V8Ir in I4/mmm, (110) surface, 12.6 Å film / DFT-HSE06 / work function Φ 5.0 eV